DFT results

formula  symmetry  case  functional  calculated band gap [eV]
Pb5SSe3Te  R3m  -  N12  0.54
Hg2AsI2  P-1  under an applied pressure of 8 GPa  HSE06+D3(BJ)  1.11
KAg3ZrSe4  P-43m  -  HSE06 hybrid DFT  2.12
RaS2  C2/c  -  HISS  3.43